{"compound": "4H-SiC", "space_group": "P63mc", "system": "Ti on Si's site next to interstitial C, 4H polytype, charge -1, spin 1/2, on the quasi-cubic site of Si, about Cs symmetry, nucleus: Si with 4 C at 1.80 to 1.90 Å, 2.62 Å from the atom with the most spin, mean of 2 alike", "method": "PBEsol on HSE06 geometries", "remark": "the isotropic part lacks core polarization", "A_iso(²⁹Si) [MHz]": -130, "anisotropic part b of the silicon-29 hyperfine interaction (where A∥ = a + 2b) [MHz]": -8.54}